Computed values

gas-phase ligand-exchange reaction TaBr₅ + SiH(CH₃)₃ → TaHBr₄ + SiBr(CH₃)₃ by PBE0-D3(BJ)//ωB97X-D3(BJ) (remark: not checked against measurements) => 298 K reaction enthalpy 2.6 kJ/mol
the reactant complex of the gas-phase ligand exchange Mo((CH3)3CN)2Cl2 + AlH3 → MoH((CH3)3CN)2Cl + AlH2Cl, singlet by ωB97X-D3(BJ) => r_Mo–Cl (bond cleaved in the reaction) 2.29 Å, Mo–Cl Mayer BO (bond cleaved in the reaction) 1.03, r_Al–H (bond cleaved in the reaction) 1.67 Å, Al–H Mayer BO (bond cleaved in the reaction) 0.56, d(Mo–H) for the bond formed by the reaction 2.04 Å, bond order (Mayer) of the Mo–H bond formed on going from reactants to products 0.34
SiHCl₃ on TaSi₂(10-12) with Si termination and an Br precoverage of 7.9 per nm², 1.53 nm² cell by optB88-vdW//rev-vdW-DF2 (remark: the same calculation in rev-vdW-DF2 missed its lab check on clean surfaces; the surface itself rearranges; the layer has a lower arrangement that the search missed; may include a further rebuilding of the surface) => adsorption energy E_ads (negative = bound) -0.47 eV
the gas-phase ligand exchange Rh(CH2CHCH2)(CO)2 + Ga(CH3)3 → Rh(CH3)(CO)2 + Ga(CH2CHCH2)(CH3)2 by CCSD(T)//ωB97X-D3(BJ) (remark: not checked against measurements) => 298 K reaction enthalpy 168.3 kJ/mol
Cu (Fm-3m, no. 225), (100) cleavage through a layer of substitutional Li on Cu sites, 3.92 Li per nm² or 1 per 4 primitive cells of the plane, neutral cell, cut between atomic planes 1.79 Å apart by DFT-r2SCAN => energy per unit area to pull the two half-crystals rigidly apart by 0.25 Å 0.218 J m-2, energy per unit area to pull the two half-crystals rigidly apart by 0.45 Å 0.579 J m-2, energy per unit area to pull the two half-crystals rigidly apart by 0.6 Å 0.888 J m-2, energy per unit area to pull the two half-crystals rigidly apart by 0.65 Å 0.992 J m-2, energy per unit area to pull the two half-crystals rigidly apart by 0.9 Å 1.489 J m-2, energy per unit area to pull the two half-crystals rigidly apart by 1.4 Å 2.254 J m-2
Pd₂Si (P-62m, no. 189), vacancy-mediated potassium diffusion, on Pd's site, paired with a vacancy of Pd by optB86b-vdW on r²SCAN geometries (remark: not checked against measurements; activation energies built on it missed their lab check) => activation energy for migration within the (001) plane 1.31 eV, upper bound on the migration barrier for three-dimensional diffusion 4.11 eV, maximum saddle-point energy of the dopant-moving jumps, with the lowest dopant–vacancy pair as zero 1.21 eV
bilayer MoSSe in AbA/AbA stacking with the S planes facing (bottom layer Se-Mo-S, top layer S-Mo-Se, read upward), under a vertical pressure of 2 GPa, sites lettered from the bottom, anions in capitals by HSE06-D3(BJ) on r²SCAN+rVV10 geometries (remark: not checked against measurements; sensitive to the layer spacing, which this method didn't relax) => stacking energy (enthalpy) relative to AbA BcB 199.00 meV per unit cell
amorphous Ga2O3, Ga atom (bonded to 4 O; 3.12 Å from the defect) at interstitial H (charge +1; as a hydroxyl; nearest metals Ga at 2.5 Å, Ga at 2.5 Å, Ga at 2.7 Å, Ga at 2.9 Å and Ga at 3.1 Å) by HSE06 on r²SCAN geometries (remark: such values missed their lab check; a learned potential made the glass) => C_Q(⁷¹Ga) -17.2 MHz
alpha-BeO, Sr_{Be} defect by r²SCAN with HSE06 band edges + a polaron self-interaction correction (remark: the carriers may be the host's own; such peaks were too low in GaN) => luminescence band maximum for radiative capture of an electron by the defect with charge +1 6.88 eV
SiHCl₂ on CO-precovered (9.7 nm⁻²) Si-terminated tetragonal MoSi₂(112), 1.24 nm² cell by rev-vdW-DF2 (remark: the surface itself rearranges; the layer rearranges into a higher form than its reference, and a lower one may exist; an adsorbed state may be short-lived; the layer has a lower arrangement that the search missed; may include a further rebuilding of the surface) => adsorbate net charge from Bader charge analysis -0.02 e, Δφ on adsorption -0.27 eV, top harmonic vibrational frequency of the adsorbed species 2173 1/cm
N₂H₄* dissociating to NH₂NH* + H* on Ir(111) at 2.5 Me-amd/nm², 1.61 nm² cell, Me-amd: N,N'-dimethylacetamidinate by harmonic transition-state theory on optB88-vdW//rev-vdW-DF2 (remark: the same calculation in rev-vdW-DF2 missed its lab check on clean surfaces' barriers) => log10(k1/s⁻¹), forward step, T = 200 °C 5.7, log10(k1/s⁻¹), forward step, T = 300 °C 6.8, log10(k1/s⁻¹), forward step, T = 400 °C 7.7, log10 of the backward rate constant in site⁻¹ s⁻¹ at 300 °C and unit coverages 5.8
heavily doped CdTe (F-43m) with 6.25% substitution of Te by P ([P] = 9.0×10²⁰ cm⁻³), periodic array of neutral dopants, at the undoped r2SCAN+rVV10 lattice, no spin-orbit coupling by HSE06 on r²SCAN geometries (remark: not checked against measurements) => energy shift of the top of the valence band on doping, with the cores of the host atoms lined up 0.098 eV, remaining spectral weight at the top of the valence band 97 %, P character of the VBM 6.2 %, shift of the conduction band minimum on doping, referenced to the host atomic cores 0.021 eV, retained spectral weight at the conduction band minimum (CBM) 99 %, P contribution to the conduction band minimum 3.3 %
alpha-quartz GeO₂, Al_{Ge}-F_{O} complex, charge +1, spin 1/2, about C1 symmetry by DFT-HSE06 (remark: HSE06, which gave the structure, may spread the hole too far) => total spin-up minus spin-down population of the Al atoms -0.01 electrons, total spin-up minus spin-down population of the F atoms 0.00 electrons, total spin-up minus spin-down population of the Ge atoms -0.01 electrons, total spin-up minus spin-down population of the O atoms 1.03 electrons
bare (100) face of MgO, C atom (in a molecule with no bond to the surface; bonded to 3 H and N; one of 6 alike) of intact adsorbed HfCp(NMe2)3, coverage 0.71 per nm² by r²SCAN ΔSCF on r²SCAN+rVV10 geometries (remark: its lab check passed, but had no case like this) => C 1s core-level binding energy (CLBE, from the surface's pre-adsorption vacuum level, aligned to one measured peak) 290.46 eV
HfO₂:Y (Pca2₁, 6.25% cation-site substitution, 1.56% of O sites vacant for charge balance), (111) film at +3% biaxial strain, one quasi-random Hf30Y2O63 cell, lowest unconstrained path found for polarization reversal in 32 formula units by HSE06 on r²SCAN+rVV10 geometries => calculated electronic band gap (at the transition state) 5.27 eV
monoclinic ZrO₂, Au_{Zr} defect, net spin 1 μB at charge 0 and 0 μB at charge -1 by DFT-r2SCAN (remark: one charge is never the lowest (negative U); such values missed their lab check) => effective harmonic phonon energy of the q = 0 potential energy curve in the 0/-1 configuration coordinate diagram 32 meV, energy released on relaxing charge state -1 from the equilibrium geometry of charge state 0 to its own 1.30 eV, electron–phonon coupling strength (Huang–Rhys factor) in charge state -1, from the geometry of charge state 0 31, effective harmonic phonon energy of the q = -1 potential energy curve in the 0/-1 configuration coordinate diagram 36 meV, spectral width of the emission at T = 0 K (e⁻ capture, initial q = 0) 0.60 eV
interstitial Cl in amorphous In-Ga oxide (In:Ga = 1:1), Fermi level at the conduction band minimum, against ½Cl2 by DFT-r2SCAN (remark: a learned potential made the glass; not checked against measurements) => site-to-site variation (standard deviation) of ΔHf for the defect with charge -1 0.26 eV
α-cristobalite SiO2(101) with 4.9 single silanols per nm², band of the O-H stretch of weakly hydrogen-bonded OH bonded to Si (the lower in wavenumber of 2 such; 3 modes per cell) at the reacting site before the step O-H* + Si(nPr)(OMe)3 → O-Si(OMe)3* + C3H8, 1.6 nm² cell by rev-vdW-DF2 => average length of the bonds undergoing the stretching vibration 0.981 Å
CuAu-I ordered In₀.₅Ga₀.₅As, C_{As}-Te_{As} complex, In and Ga in alternate (001) planes (the real alloy is mostly random), charge 0, atom: C with 2 Ga at 2.00 to 2.03 Å and 2 In at 2.26 Å, part of the defect by r²SCAN ΔSCF (remark: such values missed their lab check; one k-point can split like atoms by about 0.3 eV) => C 1s core-level binding energy shift relative to substitutional C on the As site in charge state -1 0.24 eV, C 1s initial-state CLS vs. C_As (q = -1) 0.23 eV, final-state screening term in ΔEB(C 1s) relative to C_As(q = -1) 0.01 eV
the reaction IrF2* + H* → IrF* + HF* on Si-terminated IrSi(011) (axes b < a < c) precovered with 10.2 F per nm², 1.57 nm² cell by harmonic transition-state theory on RPBE//rev-vdW-DF2 (remark: the surface itself rearranges; the layer rearranges into a lower form than its reference; an adsorbed state may be short-lived; the layer has a lower arrangement that the search missed; the search may have missed a lower arrangement of the layer; may include a further rebuilding of the surface) => lg(kf/s⁻¹) at 200 °C, site-normalised, unit coverages 5.8, lg(kf/s⁻¹) at 300 °C, site-normalised, unit coverages 7.1, lg(kf/s⁻¹) at 400 °C, site-normalised, unit coverages 8.0
amorphous ternary oxide containing indium and zinc in a mole ratio of 5 to 1, Zn atom (neighbours O at 1.93, 2.01, 2.04, 2.16 and 2.26 Å; nearest metal Zn at 2.84 Å; 2.36 Å from the defect) at interstitial H (charge +1; as a hydroxyl; nearest metals Zn at 2.4 Å, In at 2.6 Å, Zn at 2.7 Å, In at 2.7 Å and In at 2.8 Å) by DFT-r2SCAN (remark: such values missed their lab check; a learned potential made the glass) => C_Q (e²qQ/h) of ⁶⁷Zn -16.8 MHz, electric field gradient asymmetry parameter 0.41
HCOO on CH₂CHCH₂/Mo(321) at a precoverage of 2.7 CH₂CHCH₂/nm², 1.11 nm² cell by rev-vdW-DF2 => adsorbate net charge from Bader charge analysis -0.73 e, Δφ on adsorption -0.09 eV, top harmonic vibrational frequency of the adsorbed species 2952 1/cm
one Pt adatom on the Ru(0001) surface biaxially compressed by 3% by transition-state theory on r²SCAN+rVV10 (remark: not checked against measurements) => single-path hopping rate in the most favourable direction at 25 °C 3.5e+08 s⁻¹, single-path hopping rate in the most favourable direction at 100 °C 1.9e+09 s⁻¹, single-path hopping rate in the most favourable direction at 250 °C 1.3e+10 s⁻¹, single-path hopping rate in the most favourable direction at 400 °C 3.8e+10 s⁻¹
Si(OEt)4 adsorbed on fluorinated bixbyite Y2O3(111), with 3.1 bridging F per nm², coverage 0.52 per nm², intact by r²SCAN+rVV10 (remark: not checked against measurements) => adsorption energy (negative if bound) -2.61 eV
gas-phase ligand exchange Rh(EtCp)(chd) + AlH3 → RhH(chd) + AlH2(EtCp), chd: 1,3-cyclohexadiene by transition-state theory with Eckart tunneling on ωB97M-V//ωB97X-D3(BJ) (remark: not checked against measurements; in ωB97M-V at 300 °C it's limited by the products' separation, so only an upper bound) => base-10 logarithm of the limiting high-pressure rate constant k∞ in cm³ molecule⁻¹ s⁻¹ at 100 °C -27.6, base-10 logarithm of the limiting high-pressure rate constant k∞ in cm³ molecule⁻¹ s⁻¹ at 200 °C -23.1, base-10 logarithm of the limiting high-pressure rate constant k∞ in cm³ molecule⁻¹ s⁻¹ at 300 °C -20.1, base-10 logarithm of the limiting high-pressure rate constant k∞ in cm³ molecule⁻¹ s⁻¹ at 400 °C -18.0
B4 ZnO, Rh_{Zn} defect, charge 0, spin 3/2, about C3v symmetry, nucleus: Rh with 4 O at 2.11 to 2.14 Å, part of the defect and with the most spin by DD-PBE0 on HSE06 geometries (remark: transition-metal guests' couplings missed their lab check; the orbital term is left out, and may be large) => Fermi contact hyperfine coupling of ¹⁰³Rh 58.3 MHz, anisotropic ¹⁰³Rh hyperfine constant b (A∥ = a + 2b) 0.89 MHz
Ti:Hf₀.₅Zr₀.₅O₂ in the antipolar Pbca phase, 12.5 cation% Ti, clamped to the polar phase's (111) plane at +2% biaxial strain, in its own lowest orientation, one quasi-random Hf14Zr14Ti4O64 cell by DFT-r2SCAN (remark: not checked against measurements) => shortest edge length of the pseudo-cubic unit cell 5.035 Å, second-longest pseudocubic lattice parameter 5.091 Å, maximum pseudocubic lattice parameter 5.275 Å
gaseous MgCp(iPr), name: (cyclopentadienyl)(isopropyl)magnesium by ωB97M-V//ωB97X-D3(BJ) => cation relaxation energy (E_relaxed − E_neutral geometry) -0.73 eV
β-Si3N4(0001) with 6.0 NH2 and 6.0 NH per nm², band of the antisymmetric N-H stretch of weakly hydrogen-bonded NH2 bonded to Si (one mode per cell) at the reacting site before the step N-H* + SiHCl3 → N-SiHCl2* + HCl, 1.5 nm² cell by DFT-PBEsol (remark: such values missed their lab check in r2SCAN+rVV10) => harmonic frequency 3509 1/cm
reaction CoCp(CO)2* + H* → Co(CO)2* + CpH* on Si-terminated CoSi2(111) precovered with 8.1 H per nm², 1.49 nm² cell by rev-vdW-DF2 (remark: the layer has a lower arrangement that the search missed; the saddle has no imaginary mode on a rigid slab; a lower path, on which other bonds change too, may exist; the barrier may be too low, as DFT didn't follow the whole path; a lower path may have been missed; DFT didn't follow the whole path) => stretched Co-C bond length in the TS geometry (bond breaking) 2.28 Å, C-H separation at the saddle point for the nascent bond 1.10 Å, net adsorbate charge at the transition state from Bader analysis -1.19 e, ZPE correction to the forward barrier 0.08 eV
ZrSiO4 (I41/amd), La on Zr's site next to interstitial H, charge +2, spin 1, about C1 symmetry, nucleus: O with 1 Si at 1.64 Å and 1 Zr at 2.09 Å, 6.8 Å from the atom with the most spin by r²SCAN on HSE06 geometries (remark: the defect's images may have set the spin's place) => ¹⁷O CQ -7.27 MHz, atomic spin population (Voronoi partitioning) 0.472 electrons
an O vacancy near the interface of amorphous La2O3 on amorphous HfO2, 5.2 Å into the amorphous HfO2 from interface 2, at a site bonded to 3 Hf by HISS (remark: one site in one model; includes a wider rearrangement of the stack; not converged with the cell's size; a lower structure may be missing; the same calculation in HSE06 missed its lab check) => +2/0 CTL referenced to the VBM of amorphous La₂O₃ 4.14 eV